AlB5Sb6 (P-62m) / PBEsol+D3(BJ) (remark: doubtful: it includes the strain energy of another functional's geometry) / E_form: 0.93 eV/atom
AlAs3Ga3P (Cm) / PET-OMAD-S (machine-learned potential) / E_form: -0.36 eV/atom